Calculated properties

Compound  Symmetry  System  Functional  Remark  Result
ScAl  Pm-3m  dissolved Pd, rich limits set by the pure elements or spontaneous vacancies, ignoring other compounds  DFT (r2SCAN)  this method missed its lab check; this route is in doubt  Q (V_Al mechanism, equilibrium, Sc-rich, from the most stable site) 3.03 eV; activation energy for Al-vacancy-mediated diffusion at equilibrium under Al-rich conditions, referenced to the most stable site 4.84 eV
PtAl2  Fm-3m, No. 225  Sn solute, element-rich limits at μi = μi(pure element) or where a vacancy formation energy reaches zero, other compounds neglected  PBEsol on r²SCAN geometries  the same calculation in r2SCAN missed its lab check  Q (V_Al mechanism, equilibrium, Pt-rich, from the most stable site) 1.99 eV; activation energy for Al-vacancy-mediated diffusion at equilibrium under Al-rich conditions, referenced to the most stable site 3.90 eV
AuAl2  Fm-3m, No. 225  Ti solute, element-rich limits at μi = μi(pure element) or where a vacancy formation energy reaches zero, other compounds neglected  optB86b-vdW on r²SCAN geometries  the same calculation in r2SCAN missed its lab check  Q (V_Al mechanism, equilibrium, Au-rich, from the most stable site) 2.04 eV; activation energy for Al-vacancy-mediated diffusion at equilibrium under Al-rich conditions, referenced to the most stable site 2.70 eV
CuAl2  I4/mcm, No. 140  Cd solute, element-rich limits at μi = μi(pure element) or where a vacancy formation energy reaches zero, other compounds neglected  RPBE on r²SCAN geometries  the same calculation in r2SCAN missed its lab check; this route is in doubt  Q (V_Al mechanism, equilibrium, Cu-rich, from the most stable site) 1.51 eV; activation energy for Al-vacancy-mediated diffusion at equilibrium under Al-rich conditions, referenced to the most stable site 1.74 eV